Computed values

Task: estimate the r2SCAN+rVV10 result for CoAl(110) in contact with Zr-ended SrZrO3(101).
Answer: spacing 1.34 Å

Q: What does r2SCAN+rVV10 give for HfN(100) [Fm-3m] on Sc2S3(001) [Fddd]?
A: The shortest distance across is 2.38 Å and the interface dipole is -2.07 eV.

Task: estimate the DFT (r2SCAN) result for H as an interstitial at the interface of In0.5Al0.5As on In0.5Ga0.5As(001) (1.44×10¹⁴ per cm²).
Answer: energy relative to the main interface site (as an interstitial, in the interior of In0.5Ga0.5As) -0.03 eV, energy relative to the main interface site (as an interstitial, in the interface) 0.00 eV and energy relative to the main interface site (as an interstitial, in the interior of In0.5Al0.5As) 0.23 eV

Q: What does DFT (r2SCAN) give for the AlN(0001)–Nb2AlC interface?
A: The interface energy is 1.23 J/m².

Task: estimate the r2SCAN+rVV10 result for Cu(111) in contact with Ti-ended Ti2AlN(0001).
Answer: work of separation 4.39 J/m², work of adhesion (at most twice the metal's surface energy) 3.71 J/m², contact angle 0 degrees and spacing 2.21 Å

Q: What does dielectric-dependent PBE0 give for the amorphous MgO/InAlAs2 interface (remark: a learned potential made the glass; this method failed its lab check)?
A: The computed insulator gap is 5.660 eV.

Task: estimate the r2SCAN+rVV10 result for Ru2Si(010) [Pnma] on CuBS2(101) [I-42d].
Answer: shortest distance across 2.36 Å and interface dipole 0.50 eV

Task: estimate the DFT (r2SCAN) result for a crystalline Hf3V gate on amorphous HfO2 (remark: a learned potential made the glass; this method failed its lab check).
Answer: effective work function 3.665 eV

Q: What does HSE06 + spin-orbit coupling give for a MgxZn1−xO (x = 0.125)/MgxZn1−xO (x = 0.25) heterostructure, (0001) orientation, at the in-plane lattice constant of ZnO?
A: The electron barrier from the first layer into the second is 0.179 eV, the computed first layer's gap is 2.743 eV and the computed second layer's gap is 3.037 eV.

Task: estimate the r2SCAN+rVV10 result for Fm-3m Rh(111) on I4/mcm CsN3(110).
Answer: shortest distance across 3.51 Å and interface dipole 1.76 eV

Task: estimate the r2SCAN+rVV10 with HSE06 band edges result for the Pt2Si(100) [I4/mmm]/ZrO2(111) [P21/c] contact (remark: this method failed a lab check: a barrier's change between two metals on one substrate).
Answer: electron barrier 1.53 eV and hole barrier 3.67 eV

Q: What does r2SCAN+rVV10 with HSE06 band edges give for a MoTeSe/MoSeTe van der Waals heterostructure (remark: this method failed a lab check: barrier for holes)?
A: The hole barrier from the lower sheet into the upper is 0.684 eV.